With r2SCAN+rVV10, we obtain for I4/mcm CuAl2(101) on C2/m Al2O3(100) a minimum atom–atom distance between film and substrate of 2.05 angstrom and an interface dipole potential of 1.05 eV.
Calculations on Mo2C(010) [Pbcn]/SrSb2O6(10-11) [P-31m] with r2SCAN+rVV10 yield a minimum atom–atom distance between film and substrate of 1.92 angstrom.
Calculations on Co2B(101) [I4/mcm]/Sb2Se3(100) [Pnma] with r2SCAN+rVV10 yield a minimum atom–atom distance between film and substrate of 2.18 angstrom and an interface dipole potential of 0.195 eV.
Calculations on PtTe2(0001) [P-3m1]/ZrO2(111) [Fm-3m] with r2SCAN+rVV10 yield a minimum atom–atom distance between film and substrate of 3.20 angstrom and an interface dipole potential of -0.0388 eV.